Relaxed structures from a DFT study of S on Sb's site at the Sb core of the 30° Shockley partial in GaSb (F-43m)

They can include metastable forms and reference structures, such as a clean host or a free molecule. Learned potentials proposed many of the starting structures, and made any amorphous part.

The defect in the dipole's cell (Ga288SSb287, charge +1), relaxed in r2SCAN:
576
Lattice="23.1983 -21.2788 1.0439 21.9976 21.2788 -0.9209 0 0 17.3492" pbc="T T T"
Sb 13.514 10.168 -0.393
Ga 16.037 11.044 -0.254
Ga 31.078 11.098 -0.303
Sb 18.589 6.626 -0.206
Sb 26.128 6.631 -0.167
Ga 21.101 7.505 -0.168
Ga 28.624 7.518 -0.22
Sb 21.083 10.165 -0.182
Sb 28.596 10.174 -0.225
Ga 23.59 11.05 -0.176
Sb 16.07 13.711 -0.221
Ga 26.107 14.602 -0.166
Ga 18.641 3.967 -0.131
Ga 26.197 3.975 -0.107
Sb 23.604 13.709 -0.136
Ga 18.592 14.591 -0.149
Sb 18.664 17.252 -0.054
Sb 26.152 17.258 -0.086
Ga 23.823 0.431 0.047
Ga 21.186 18.151 -0.031
Sb 13.838 -0.465 0.091
Ga 16.328 0.416 0.086
Ga 13.993 -3.106 0.295
Ga 29.068 -3.096 0.263
Sb 31.695 -7.506 0.431
Sb 34.23 -3.88 0.434
Ga 34.213 -6.568 0.533
Sb 11.532 -4.028 0.541
Ga 11.578 -6.667 0.562
Sb 9.082 -7.543 0.65
Ga 6.648 -3.111 0.753
Ga 36.775 -3.041 0.93
Sb 6.846 -0.453 0.913
Ga 4.373 0.452 1.077
Sb 44.606 -0.46 1.186
Ga 42.129 0.445 1.257
Sb 4.596 3.11 1.31
Sb 36.941 -0.396 1.421
Ga 7.153 3.956 1.377
Sb 7.194 6.626 1.484
Ga 37.319 4.058 1.63
Sb 37.356 6.698 1.668
Ga 9.724 7.491 1.676
Ga 12.256 11.091 1.747
Sb 12.249 2.946 1.806
Sb 34.834 3.219 1.833
Ga 32.361 7.574 1.804
Sb 32.34 10.214 1.831
Ga 14.788 3.884 1.932
Sb 14.771 6.571 1.853
Sb 29.886 6.641 1.938
Ga 17.292 7.477 1.946
Sb 17.294 10.148 1.927
Ga 29.947 3.983 2.007
Sb 22.369 6.627 2.008
Ga 24.872 7.512 2.002
Sb 24.848 10.171 1.99
Ga 19.811 11.036 1.982
Ga 27.349 11.063 1.951
Sb 19.837 13.701 2.023
Sb 27.355 13.722 1.988
Ga 22.349 14.591 2.04
Sb 32.524 -0.437 2.13
Sb 19.929 3.087 2.056
Sb 27.461 3.091 2.064
Ga 22.432 3.969 2.072
Sb 22.411 17.251 2.132
Ga 24.921 18.151 2.106
Sb 25.128 -0.454 2.206
Ga 12.405 0.284 2.246
Ga 20.076 0.436 2.228
Ga 27.622 0.435 2.165
Sb 17.586 -0.454 2.269
Sb 20.269 -18.168 2.39
Ga 22.774 -17.269 2.35
Sb 22.841 -14.613 2.437
Ga 25.353 -13.729 2.443
Ga 22.834 -6.643 2.44
Sb 22.769 -3.987 2.366
Ga 17.734 -3.106 2.39
Ga 25.273 -3.108 2.371
Ga 17.852 -13.707 2.502
Sb 17.856 -11.057 2.527
Sb 25.376 -11.069 2.475
Ga 20.356 -10.177 2.478
Ga 27.893 -10.193 2.519
Sb 20.331 -7.522 2.457
Sb 27.883 -7.531 2.492
Ga 15.311 -6.646 2.536
Sb 15.246 -3.994 2.466
Sb 30.355 -3.98 2.475
Ga 32.865 -3.055 2.53
Ga 30.398 -6.642 2.573
Sb 32.944 -11.105 2.679
Ga 12.846 -10.2 2.662
Sb 12.828 -7.556 2.694
Sb 35.478 -7.506 2.736
Ga 10.322 -3.049 2.74
Ga 34.813 0.706 2.67
Ga 7.854 -6.655 2.838
Sb 7.852 -3.997 2.911
Ga 38.01 -6.659 2.979
Sb 38.068 -3.995 3.074
S 10.371 -0.704 3.121
Ga 8.242 0.336 3.077
Ga 40.615 -3.13 3.164
Sb 3.084 -0.46 3.205
Ga 0.605 0.453 3.279
Sb 40.894 -0.474 3.409
Ga 38.424 0.393 3.522
Sb 8.459 3.002 3.532
Sb 38.542 3.085 3.743
Ga 10.991 3.882 3.915
Sb 10.991 6.569 3.883
Ga 36.112 7.568 3.854
Sb 13.514 10.168 3.942
Ga 33.629 4.173 3.992
Sb 33.59 6.781 3.985
Ga 13.509 7.486 3.994
Ga 31.091 11.061 4.025
Sb 16.126 3.066 4.144
Sb 18.583 6.617 4.131
Ga 28.63 7.519 4.112
Sb 28.596 10.172 4.109
Ga 16.034 11.051 4.083
Sb 16.059 13.72 4.119
Sb 23.705 3.086 4.25
Sb 31.209 3.093 4.159
Ga 18.64 3.958 4.202
Ga 26.198 3.969 4.227
Sb 26.135 6.626 4.167
Ga 21.095 7.499 4.167
Sb 21.079 10.16 4.152
Ga 23.586 11.046 4.16
Sb 23.601 13.706 4.198
Ga 18.581 14.592 4.193
Ga 26.105 14.595 4.171
Ga 31.28 0.41 4.308
Sb 18.643 17.253 4.295
Sb 26.146 17.253 4.258
Ga 21.163 18.15 4.31
Sb 21.381 -0.452 4.383
Sb 28.808 -0.455 4.388
Ga 16.258 0.419 4.401
Ga 23.87 0.432 4.366
Sb 24.01 -18.162 4.514
Ga 26.535 -17.267 4.52
Ga 21.504 -3.106 4.523
Sb 13.755 -0.499 4.48
Ga 19.024 -17.273 4.574
Sb 26.604 -14.609 4.615
Ga 21.589 -13.726 4.612
Sb 21.605 -11.067 4.644
Ga 24.112 -10.186 4.639
Sb 24.094 -7.528 4.618
Ga 26.605 -6.653 4.645
Ga 19.077 -6.646 4.628
Sb 19.012 -3.993 4.553
Sb 26.546 -3.995 4.563
Ga 29.054 -3.101 4.606
Sb 19.088 -14.615 4.653
Ga 29.131 -13.735 4.677
Sb 29.163 -11.068 4.702
Ga 16.606 -10.178 4.705
Sb 16.582 -7.53 4.688
Ga 14.004 -3.135 4.654
Sb 14.117 -11.076 4.799
Ga 31.687 -10.184 4.82
Sb 31.7 -7.505 4.766
Sb 34.248 -3.883 4.767
Ga 11.557 -6.668 4.865
Ga 34.221 -6.57 4.866
Sb 11.528 -4.013 4.887
Sb 9.075 -7.571 4.985
Ga 6.647 -3.127 5.126
Ga 36.817 -3.084 5.247
Sb 6.875 -0.468 5.243
Ga 34.898 0.7 5.184
Ga 4.39 0.456 5.352
Sb 44.527 -0.459 5.55
Ga 42.044 0.446 5.641
Sb 4.594 3.11 5.636
Sb 37.182 -0.466 5.704
Ga 7.151 3.946 5.683
Sb 7.195 6.62 5.797
Ga 37.344 4.062 5.923
Sb 37.365 6.699 6.001
Ga 9.722 7.491 6.013
Sb 34.874 3.198 6.083
Ga 12.255 11.09 6.083
Sb 12.314 3.01 6.169
Sb 14.791 6.608 6.195
Ga 32.354 7.577 6.189
Sb 32.34 10.213 6.19
Ga 14.835 3.938 6.28
Ga 29.938 3.985 6.307
Sb 22.367 6.622 6.341
Sb 29.878 6.641 6.277
Ga 17.31 7.497 6.285
Ga 24.869 7.5 6.333
Sb 17.303 10.161 6.261
Sb 24.836 10.156 6.325
Ga 19.819 11.04 6.318
Ga 27.336 11.033 6.289
Sb 27.325 13.683 6.329
Sb 32.744 -0.381 6.413
Sb 19.934 3.086 6.389
Sb 27.454 3.089 6.404
Ga 22.435 3.966 6.406
Sb 19.842 13.702 6.356
Ga 22.351 14.591 6.373
Ga 24.91 18.157 6.439
Sb 17.625 -0.461 6.539
Ga 20.107 0.435 6.524
Ga 27.574 0.433 6.546
Sb 22.406 17.251 6.463
Sb 25.095 -0.458 6.569
Sb 20.252 -18.166 6.733
Ga 22.76 -17.266 6.691
Sb 22.767 -3.99 6.707
Ga 17.758 -3.112 6.716
Ga 25.269 -3.111 6.711
Ga 12.562 0.392 6.705
Sb 22.833 -14.609 6.777
Ga 17.858 -13.705 6.834
Ga 25.345 -13.721 6.781
Sb 25.375 -11.061 6.813
Ga 20.357 -10.178 6.818
Sb 20.331 -7.524 6.801
Sb 27.891 -7.519 6.829
Ga 22.832 -6.645 6.781
Sb 15.281 -4.021 6.8
Sb 30.378 -3.958 6.806
Sb 17.858 -11.056 6.866
Ga 27.894 -10.182 6.858
Ga 15.327 -6.671 6.865
Ga 30.41 -6.625 6.906
Ga 32.893 -3.017 6.852
Sb 32.942 -11.105 7.015
Ga 12.854 -10.227 6.976
Sb 12.846 -7.591 6.977
Sb 35.472 -7.507 7.077
Ga 10.315 -3.267 7.142
Ga 7.82 -6.722 7.176
Ga 38.001 -6.657 7.329
Sb 7.82 -4.085 7.263
Sb 38.046 -3.991 7.441
Ga 40.587 -3.117 7.514
Sb 3.096 -0.452 7.497
Ga 7.936 0.468 7.506
Ga 0.625 0.456 7.576
Sb 10.291 -0.675 7.731
Sb 40.77 -0.452 7.802
Sb 8.396 3.08 7.889
Ga 38.28 0.485 7.956
Sb 38.508 3.146 8.097
Sb 10.982 6.575 8.223
Ga 36.112 7.562 8.194
Ga 10.981 3.887 8.257
Ga 33.643 4.009 8.306
Sb 33.625 6.666 8.313
Ga 13.505 7.495 8.333
Sb 13.514 10.175 8.279
Sb 28.591 10.157 8.448
Ga 16.039 11.047 8.419
Ga 31.076 11.067 8.366
Sb 16.164 3.081 8.483
Sb 31.175 3.12 8.487
Ga 18.665 3.977 8.54
Sb 18.599 6.633 8.469
Sb 26.125 6.624 8.506
Ga 21.108 7.508 8.505
Ga 28.621 7.505 8.453
Sb 21.082 10.166 8.492
Ga 23.588 11.045 8.498
Sb 16.068 13.714 8.452
Sb 23.592 13.704 8.538
Ga 18.589 14.592 8.525
Ga 26.092 14.589 8.509
Ga 31.404 0.476 8.557
Sb 23.702 3.084 8.589
Ga 26.197 3.97 8.566
Sb 26.121 17.245 8.591
Sb 18.655 17.253 8.621
Ga 21.174 18.152 8.645
Sb 21.34 -0.453 8.73
Sb 28.908 -0.445 8.689
Ga 16.454 0.441 8.719
Ga 23.828 0.429 8.717
Sb 24.011 -18.16 8.845
Sb 14.011 -0.487 8.777
Ga 19.016 -17.267 8.919
Ga 26.533 -17.263 8.852
Sb 26.604 -14.606 8.946
Sb 19.009 -3.992 8.896
Sb 26.554 -3.985 8.9
Ga 21.5 -3.106 8.863
Ga 29.067 -3.097 8.938
Sb 19.08 -14.609 8.996
Ga 21.584 -13.724 8.954
Ga 29.135 -13.746 9.003
Sb 21.606 -11.065 8.984
Sb 29.163 -11.075 9.034
Ga 16.599 -10.191 9.046
Ga 24.113 -10.182 8.979
Sb 16.574 -7.54 9.034
Sb 24.099 -7.523 8.957
Ga 19.068 -6.647 8.968
Ga 26.611 -6.645 8.981
Ga 14.039 -3.147 8.972
Sb 14.101 -11.071 9.145
Sb 31.694 -7.503 9.104
Sb 34.23 -3.879 9.108
Ga 31.684 -10.181 9.155
Ga 11.614 -6.825 9.188
Ga 34.213 -6.567 9.206
Sb 11.628 -4.214 9.188
Sb 9.081 -7.581 9.319
Ga 6.612 -3.131 9.447
Ga 36.776 -3.039 9.605
Sb 6.653 -0.455 9.616
Ga 4.218 0.481 9.731
Sb 44.586 -0.459 9.864
Ga 42.113 0.446 9.933
Sb 4.571 3.122 9.982
Ga 7.13 3.986 10.049
Sb 36.945 -0.395 10.098
Sb 7.183 6.649 10.15
Ga 37.319 4.062 10.311
Sb 37.353 6.703 10.355
Ga 9.719 7.503 10.353
Ga 12.257 11.095 10.421
Sb 12.358 3.047 10.487
Sb 34.834 3.221 10.511
Sb 14.808 6.633 10.527
Ga 32.36 7.568 10.481
Sb 32.342 10.206 10.508
Ga 14.865 3.972 10.61
Sb 29.884 6.637 10.614
Ga 17.324 7.514 10.622
Sb 17.309 10.174 10.602
Ga 27.34 11.041 10.624
Sb 10.37 -0.674 10.665
Sb 19.939 3.09 10.733
Sb 27.458 3.089 10.74
Ga 22.439 3.97 10.746
Ga 29.945 3.981 10.683
Sb 22.37 6.626 10.683
Ga 24.871 7.505 10.676
Sb 24.841 10.161 10.664
Ga 19.823 11.051 10.657
Sb 19.84 13.712 10.699
Sb 27.335 13.692 10.658
Ga 22.349 14.596 10.716
Sb 32.525 -0.436 10.806
Ga 27.616 0.434 10.843
Sb 22.402 17.255 10.809
Ga 24.907 18.154 10.782
Sb 17.627 -0.453 10.939
Sb 25.121 -0.454 10.885
Ga 12.744 0.437 10.885
Ga 20.105 0.439 10.9
Ga 22.764 -17.266 11.025
Sb 22.769 -3.986 11.045
Ga 25.273 -3.108 11.049
Sb 20.261 -18.167 11.064
Sb 22.837 -14.61 11.112
Ga 25.349 -13.725 11.119
Sb 20.33 -7.522 11.138
Ga 22.833 -6.642 11.118
Sb 15.279 -4.013 11.146
Ga 17.758 -3.108 11.063
Ga 17.851 -13.707 11.182
Sb 17.855 -11.057 11.209
Sb 25.374 -11.066 11.15
Ga 20.354 -10.177 11.157
Ga 27.891 -10.191 11.191
Sb 27.882 -7.529 11.166
Ga 15.32 -6.665 11.209
Ga 30.397 -6.64 11.248
Sb 30.355 -3.979 11.15
Ga 32.865 -3.054 11.205
Ga 12.853 -10.22 11.345
Ga 10.345 -3.259 11.29
Ga 34.815 0.707 11.346
Sb 32.942 -11.096 11.351
Sb 12.841 -7.582 11.378
Sb 35.479 -7.503 11.411
Ga 7.831 -6.708 11.504
Sb 7.847 -4.067 11.56
Ga 38.011 -6.657 11.654
Ga 8.119 0.446 11.67
Sb 38.068 -3.994 11.75
Ga 40.615 -3.128 11.843
Sb 3.042 -0.457 11.896
Ga 0.573 0.456 11.965
Sb 40.898 -0.473 12.095
Ga 38.427 0.393 12.203
Sb 8.44 3.066 12.199
Sb 38.542 3.085 12.422
Sb 10.992 6.584 12.55
Ga 36.108 7.583 12.543
Ga 11.007 3.897 12.584
Sb 13.518 10.18 12.618
Ga 33.628 4.177 12.67
Sb 33.589 6.786 12.665
Ga 13.514 7.501 12.67
Ga 31.094 11.067 12.7
Sb 16.151 3.091 12.823
Sb 31.209 3.095 12.836
Sb 18.595 6.631 12.808
Sb 26.136 6.628 12.843
Ga 21.105 7.509 12.843
Ga 28.632 7.523 12.788
Sb 21.085 10.168 12.828
Sb 28.598 10.175 12.784
Ga 16.039 11.059 12.759
Ga 23.591 11.05 12.836
Sb 16.062 13.728 12.796
Ga 26.11 14.599 12.843
Sb 23.705 3.087 12.929
Ga 18.66 3.974 12.88
Ga 26.198 3.97 12.904
Sb 23.606 13.71 12.873
Ga 18.586 14.597 12.871
Sb 26.161 17.257 12.918
Ga 23.863 0.433 13.05
Ga 31.279 0.412 12.984
Sb 18.648 17.258 12.975
Ga 21.168 18.153 12.994
Sb 13.848 -0.474 13.126
Sb 28.806 -0.454 13.064
Sb 21.371 -0.449 13.076
Ga 16.325 0.445 13.073
Sb 23.999 -18.16 13.188
Ga 26.521 -17.262 13.199
Sb 19.01 -3.987 13.24
Sb 26.545 -3.996 13.241
Ga 21.503 -3.103 13.204
Ga 19.025 -17.273 13.254
Sb 19.089 -14.614 13.332
Sb 26.6 -14.605 13.291
Ga 21.59 -13.726 13.291
Sb 21.606 -11.067 13.322
Ga 24.113 -10.186 13.317
Sb 24.094 -7.527 13.296
Ga 26.606 -6.654 13.322
Ga 19.072 -6.642 13.308
Ga 14.007 -3.125 13.297
Ga 29.053 -3.1 13.282
Ga 29.125 -13.725 13.353
Sb 29.161 -11.061 13.375
Ga 16.603 -10.174 13.387
Sb 16.576 -7.525 13.376
Sb 31.701 -7.502 13.441
Sb 34.249 -3.882 13.443
Sb 14.108 -11.056 13.501
Ga 31.687 -10.181 13.496
Ga 11.559 -6.639 13.528
Ga 34.222 -6.569 13.542
Sb 11.525 -3.982 13.527
Sb 9.081 -7.565 13.655
Ga 6.67 -3.134 13.771
Ga 36.817 -3.084 13.923
Sb 6.905 -0.473 13.869
Ga 34.899 0.701 13.86
Ga 4.42 0.45 14.007
Sb 44.539 -0.458 14.251
Ga 42.053 0.445 14.33
Sb 4.596 3.108 14.301
Sb 37.182 -0.466 14.382
Ga 7.139 3.976 14.36
Sb 7.194 6.641 14.472
Ga 37.345 4.064 14.601
Sb 37.366 6.702 14.68
Ga 9.726 7.494 14.688
Sb 12.327 3.035 14.819
Sb 34.875 3.2 14.759
Ga 12.257 11.092 14.761
Sb 14.799 6.622 14.869
Ga 32.355 7.591 14.867
Sb 17.309 10.17 14.937
Sb 32.337 10.231 14.871
Ga 14.837 3.956 14.952
Ga 29.939 3.992 14.983
Sb 22.369 6.626 15.02
Sb 29.88 6.649 14.954
Ga 17.315 7.508 14.959
Ga 24.872 7.507 15.01
Sb 24.843 10.164 15.001
Ga 19.824 11.048 14.994
Ga 27.342 11.049 14.964
Sb 19.851 13.709 15.033
Sb 27.341 13.702 15.001
Ga 22.362 14.599 15.05
Sb 32.744 -0.38 15.087
Sb 19.931 3.09 15.073
Sb 27.455 3.092 15.081
Ga 22.434 3.968 15.086
Sb 22.43 17.259 15.138
Ga 24.94 18.164 15.109
Sb 25.093 -0.456 15.248
Ga 12.473 0.396 15.215
Ga 20.083 0.437 15.221
Ga 27.573 0.436 15.223
Sb 17.59 -0.448 15.259
Sb 20.256 -18.167 15.411
Ga 22.765 -17.269 15.373
Sb 22.765 -3.987 15.387
Ga 17.736 -3.101 15.393
Ga 25.268 -3.11 15.389
Sb 22.837 -14.611 15.454
Ga 17.859 -13.702 15.511
Ga 25.349 -13.723 15.462
Sb 17.857 -11.052 15.545
Sb 25.378 -11.063 15.49
Ga 20.357 -10.175 15.495
Ga 27.896 -10.185 15.537
Sb 20.328 -7.521 15.479
Sb 27.893 -7.521 15.505
Ga 15.307 -6.644 15.544
Ga 22.831 -6.643 15.458
Sb 15.252 -3.994 15.478
Sb 30.378 -3.958 15.482
Ga 32.894 -3.017 15.527
Ga 30.411 -6.625 15.582
Sb 32.945 -11.103 15.69
Ga 12.837 -10.164 15.671
Sb 12.809 -7.511 15.69
Ga 10.313 -3.082 15.741
Sb 35.474 -7.505 15.754
Ga 7.836 -6.687 15.843
Sb 7.861 -4.05 15.917
Ga 38.003 -6.656 16.007
Sb 38.049 -3.99 16.117
Ga 8.1 0.441 16.083
Ga 40.59 -3.118 16.193
Sb 3.175 -0.449 16.191
Ga 0.684 0.449 16.266
Sb 10.431 -0.586 16.487
Sb 40.772 -0.454 16.483
Sb 8.384 3.071 16.539
Ga 38.282 0.483 16.632
Sb 38.513 3.143 16.77
Ga 10.951 3.869 16.906
Sb 10.983 6.562 16.893
Ga 36.109 7.575 16.865
Ga 33.644 4.014 16.98
Sb 33.625 6.672 16.987
Ga 13.5 7.486 17.009
Ga 31.406 0.478 17.231
Sb 16.137 3.064 17.158
Sb 31.176 3.123 17.161
Sb 23.702 3.086 17.266
Sb 21.331 -0.451 17.415
Sb 28.912 -0.445 17.362
Sb 24.027 -18.164 17.522
Ga 26.551 -17.274 17.53
Ga 21.489 -3.105 17.54
Ga 19.02 -17.268 17.596
Sb 26.613 -14.615 17.624
Ga 21.587 -13.725 17.629
Sb 24.101 -7.524 17.631
Ga 19.06 -6.64 17.643
Sb 18.992 -3.985 17.572
Sb 26.557 -3.986 17.574
Sb 19.084 -14.61 17.67
Ga 29.142 -13.751 17.69
Sb 21.609 -11.066 17.658
Sb 29.166 -11.079 17.715
Ga 16.595 -10.177 17.721
Ga 24.116 -10.183 17.654
Sb 16.563 -7.525 17.707
Ga 26.613 -6.646 17.656
Sb 14.095 -11.054 17.817
Ga 31.687 -10.185 17.832
